DFT results

| Compound | Space group | Case | Method | Remark | Result |
|---|---|---|---|---|---|
| Ge₇S₃Se₂Te₂ | Cm | Se(Te) (q = 0) defect (site 2 of 2), 42-atom simulation cell | DFT (PBEsol) | - | mean outward NN displacement Δr around the defect -0.089 angstrom; greatest distance moved by any host atom 0.192 angstrom |
| Sn₂HfF₈ | - | Ga(Sn) defect in a sheet, 1-in-8 replacement | HSE06 hybrid DFT | doubtful | EA 3.2 eV |
| Ba₂F₂BrI | P4mm | V(F) (q = 0) defect, 24-atom simulation cell | HSE06 hybrid DFT | - | calculated max. energy gap near EF 3.503 eV; calculated occupied-unoccupied gap 1.299 eV; total spin moment per cell 1 Bohr magnetons; largest on-site spin moment 0.040 Bohr magnetons |
| Fe2AlGe | P4/mmm | - | r2SCAN meta-GGA | - | a-axis length 3.991 angstrom; c lattice constant 2.855 angstrom |
| ZrMo2B4 | C2/m | Ta substituting for Mo, 1 in 10 | DFT (PBEsol) | - | substitutional energy -0.8 eV |
| RuPdAs | F4̄3m | - | HSE06 hybrid DFT | - | electronic DOS in a window of about ±0.4 eV centered on the Fermi energy 0.413 states/eV per atom; Hill shear modulus 76.44 GPa; E_Hill 203.9 GPa; elastic stiffness coefficient c11 358.1 GPa; elastic stiffness coefficient c12 127.5 GPa; elastic stiffness coefficient c44 57.72 GPa |
| Heusler MgPd₂Sb | - | (1 1 0) surface plane, 4.6-Å-thick slab | r2SCAN meta-GGA | - | average nearest-neighbor distance ⟨dNN⟩ 2.686 angstrom; z_max − z_min of the slab's atomic positions 2.475 angstrom; minimum distance between any two atoms 2.684 angstrom |
| wurtzite zinc monosulfide | P6₃mc | Ta(Zn) defect, 1-in-18 replacement | AM05 | doubtful: it includes the strain energy of another functional's geometry | substitutional energy 3.6 eV |
| Zr₄CuAs | P4/mcc | (1 0 1) surface plane, 6.2-Å-thick slab | DFT-LDA | - | electronic DOS in a window of about ±0.2 eV centered on the Fermi energy 1.296 states/eV per atom |
| SrCuInSe₃ | P2₁/m | (0 0 1) surface plane, 17.0-Å-thick slab | DFT (PBEsol) | - | EA 4.7 eV |
| SrCa2Te3 | Immm | (010) surface, 6.4 Å film | HSE03 | - | EA 2.5 eV |
| V3Ru4Zn | R-3m | (11-20) surface, 6.3 Å film | HISS | doubtful: it includes the strain energy of another functional's geometry | surface energy γ 3.0 J/m2 |
| La₂IrPd | Fm3̄m | Ni(Ir) defect, 1-in-8 replacement | vdW-DF-cx | - | electronic DOS in a window of about ±0.4 eV centered on the Fermi energy 0.648 states/eV per atom |
| TiTa₅C₃ | R3 | V(Ti) (q = 0) defect, relative to the pure elements, supercell of 36 atoms | HSE06 hybrid DFT | doubtful: it includes the strain energy of another functional's geometry | E_form 6.2 eV |
| Mg₁₂AuIn₃ | P4/mmm | Tl(In) defect (site 1 of 2), 1-in-6 replacement | TM | - | electronic DOS in a window of about ±0.4 eV centered on the Fermi energy 0.430 states/eV per atom |
| Nb₈Mn | I4/mmm | (1 0 0) surface plane, 4.8-Å-thick slab | optPBE-vdW | doubtful: it includes the strain energy of another functional's geometry | surface energy γ 2.4 J/m2 |